Computed values

Q: What does r2SCAN give for tetragonal YIrAl5 (P4/mmm, no. 123)?
A: The absorption of a small sphere in water (400 to 700 nm) is 17 μm²/μm³ and the absorption of a small sphere in water (700 to 1350 nm) is 5.9 μm²/μm³.

Task: estimate the r2SCAN result for hexagonal Zr2Co3Cu (P6_3/mmc, no. 194).
Answer: formation energy -0.19 eV/atom

Task: estimate the r2SCAN result for orthorhombic Pd8AuGa2 (Immm, no. 71).
Answer: mean Bader charge (Pd) -0.15 e, mean Bader charge (Au) -0.20 e and mean Bader charge (Ga) 0.70 e

Q: What does r2SCAN give for tetragonal SrRuGa (P4/nmm, no. 129)?
A: The interband ε2 (0.5 eV) is 5.1, the interband ε2 (0.75 eV) is 5.6, the interband ε2 (1 eV) is 8.4, the interband ε2 (1.25 eV) is 12, the interband ε2 (1.5 eV) is 16 and the interband ε2 (2 eV) is 14.